At the r2SCAN+rVV10 level, XeF2 on fluorinated anatase TiO2(101), 5.2 terminal + 5.2 bridging F per nm² (coverage 0.86 per nm², intact) shows a closest nonbonded contact between adsorbate F and surface Ti of 3.31 angstrom and a largest Xe-F bond length change upon adsorption of 0.022 angstrom.